Task: estimate the r2SCAN+rVV10 result for a free-standing (-111) slab of monoclinic (P21/c) Hf0.5Zr0.5O2 with 6 cation layers (Hf and Zr in alternate planes, bare, doped with 2 Dy for Hf and 1 O vacancy per 44 Å² cell, dopants in the outermost cation layer) (remark: this method missed its lab check).
Answer: segregation energy of dysprosium relative to the middle of the film, negative if favourable -1.091 eV per Dy